Q: What does PBE0-D3(BJ)/SMD//B3LYP-D4 with no outer waters give for the aqueous conversion of [Ru(C3H2O4)(H2O)4]⁺ (octahedral, doublet, ligand bound by 2 carboxyl O) to [Ru(C3H3O4)(OH)(H2O)4]⁺ (octahedral, doublet, ligand bound by 1 carboxyl O, protonated at carboxyl O) (balanced by liquid water; ligand, in any protonation state: malonate) (remark: not checked against measurements)?
A: The standard free energy change ΔG° at 25 °C is 10.6 kJ/mol.

Task: estimate the r2SCAN-D4/SMD//B3LYP-D4 with no outer waters result for the aqueous conversion of [NbO(O2)(OH)3(H2O)]²⁻ (distorted pentagonal bipyramidal, singlet, ligand bound by 2 O) to [NbO(O2)(OH)3]²⁻ (pentagonal pyramidal, singlet, ligand bound by 2 O) (balanced by liquid water; ligand, in any protonation state: peroxide) (remark: not checked against measurements).
Answer: standard free energy change ΔG° at 25 °C -4.7 kJ/mol

Q: What does r2SCAN-D4/SMD//B3LYP-D4 with no outer waters give for the aqueous conversion of [Al(C2H7O7P2)(H2O)4]²⁺ (octahedral, singlet, ligand bound by 2 phosphoryl O, protonated at alcohol O and phosphoryl O ×3) to [Al(C2H7O7P2)(H2O)5]²⁺ (octahedral, singlet, ligand bound by 1 phosphoryl O, protonated at alcohol O and phosphoryl O ×3) (balanced by liquid water; ligand, in any protonation state: 1-hydroxyethane-1,1-diphosphonate) (remark: not checked against measurements)?
A: The standard free energy change ΔG° at 25 °C is -5.9 kJ/mol.

Task: estimate the PBE0-D3(BJ)/SMD//B3LYP-D4 with no outer waters result for the aqueous conversion of [RuF3(OH)3]²⁻ (octahedral, triplet) to [RuF3(OH)3]²⁻ (octahedral, singlet) (remark: not checked against measurements).
Answer: standard free energy change ΔG° at 25 °C 73.6 kJ/mol

Task: estimate the ωB97M-V/SMD//B3LYP-D4 with no outer waters result for the aqueous conversion of [Cu(C3H3O4)(H2O)4]⁺ (square pyramidal, doublet, ligand bound by 1 carboxyl O, protonated at carboxyl O) to [Cu(C3H3O4)(H2O)5]⁺ (octahedral, doublet, ligand bound by 1 carboxyl O, protonated at carboxyl O) (balanced by liquid water; ligand, in any protonation state: malonate) (remark: not checked against measurements).
Answer: standard free energy change ΔG° at 25 °C 4.7 kJ/mol

Q: What does ωB97M-V/SMD//B3LYP-D4 with no outer waters give for the aqueous conversion of [Fe(C2H2N3)(H2O)5]⁺ (octahedral, quintet, ligand bound by 1 ring N) to [Fe(C2H3N3)(OH)(H2O)4]⁺ (octahedral, quintet, ligand bound by 1 ring N, protonated at ring N) (balanced by liquid water; ligand, in any protonation state: 1,2,4-triazole) (remark: not checked against measurements)?
A: The standard free energy change ΔG° at 25 °C is 11.7 kJ/mol.

Q: What does ωB97M-V/SMD//B3LYP-D4 with no outer waters give for the aqueous conversion of [Zn(C5H8NO2)(H2O)4]⁺ (octahedral, singlet, ligand bound by 1 amine N and 1 carboxyl O) to [Zn(C5H8NO2)(H2O)3]⁺ (trigonal bipyramidal, singlet, ligand bound by 1 amine N and 1 carboxyl O) (balanced by liquid water; ligand, in any protonation state: L-prolinate) (remark: not checked against measurements)?
A: The standard free energy change ΔG° at 25 °C is 3.2 kJ/mol.

Task: estimate the PBE0-D3(BJ)/SMD//B3LYP-D4 with no outer waters result for the aqueous conversion of [Cu(C2H7NO)(H2O)4]²⁺ (octahedral, doublet, ligand bound by 1 alcohol OH and 1 amine N, protonated at coordinated alcohol O) to [Cu(C2H7NO)(H2O)4]²⁺ (square pyramidal, doublet, ligand bound by 1 amine N, protonated at alcohol O) (ligand, in any protonation state: ethanolamine) (remark: not checked against measurements).
Answer: standard free energy change ΔG° at 25 °C 24.2 kJ/mol

Task: estimate the r2SCAN-D4/SMD//B3LYP-D4 with no outer waters result for the aqueous conversion of [Ca(C3H2O4)(H2O)7] (square antiprismatic, singlet, ligand bound by 1 carboxyl O) to [Ca(C3H2O4)(H2O)6] (capped trigonal prismatic, singlet, ligand bound by 1 carboxyl O) (balanced by liquid water; ligand, in any protonation state: malonate) (remark: not checked against measurements).
Answer: standard free energy change ΔG° at 25 °C 0.3 kJ/mol

Q: What does ωB97M-V/SMD//B3LYP-D4 with no outer waters give for the aqueous conversion of [MoCl(OH)3(H2O)2] (distorted octahedral, triplet) to [MoOCl(OH)(H2O)3] (octahedral, singlet) (stoichiometry completed with H₂O(l)) (remark: not checked against measurements)?
A: The standard free energy change ΔG° at 25 °C is 17.9 kJ/mol.

Q: What does LC-ωPBE-D3(BJ)/SMD//B3LYP-D4 with no outer waters give for the aqueous conversion of [Ni(C3H5NO2S)(H2O)3] (octahedral, triplet, ligand bound by 1 amine N, 1 carboxyl O and 1 thiol S) to [Ni(C3H5NO2S)(H2O)4] (octahedral, triplet, ligand bound by 1 amine N and 1 thiol S) (balanced by liquid water; ligand, in any protonation state: L-cysteinate) (remark: not checked against measurements)?
A: The standard free energy change ΔG° at 25 °C is 18.3 kJ/mol.

Task: estimate the ωB97M-V/SMD//B3LYP-D4 with no outer waters result for the aqueous conversion of [Cu(C10H12N2O8)(H2O)]³⁻ (distorted trigonal bipyramidal, singlet, ligand bound by 2 amine N and 2 carboxyl O) to [Cu(C10H12N2O8)]³⁻ (trigonal bipyramidal, singlet, ligand bound by 2 amine N and 3 carboxyl O) (balanced by liquid water; ligand, in any protonation state: ethylenediaminetetraacetate) (remark: not checked against measurements).
Answer: standard free energy change ΔG° at 25 °C -6.0 kJ/mol